Computed values

Sr5Cr5O14 (space group R-3m, No. 166) | r²SCAN+U | Bader volume averaged over Sr sites: 15.9 Å³ | Bader volume averaged over Cr sites: 7.6 Å³ | Bader volume averaged over O sites: 13.2 Å³
HfZnGe (space group I4/mmm) | r2SCAN | Bader volume averaged over Hf sites: 14.8 Å³ | Bader volume averaged over Zn sites: 14.1 Å³ | Bader volume averaged over Ge sites: 21.8 Å³
Ba3As2 (space group I-42d, No. 122) | r²SCAN+rVV10 | Bader volume averaged over Ba sites: 31.4 Å³ | Bader volume averaged over As sites: 45.4 Å³
Tl2YNpCl8 (space group P2/m, No. 10) | r²SCAN+U | Bader volume averaged over Tl sites: 33.1 Å³ | Bader volume averaged over Y sites: 14.2 Å³ | Bader volume averaged over Np sites: 21.7 Å³ | Bader volume averaged over Cl sites: 35.6 Å³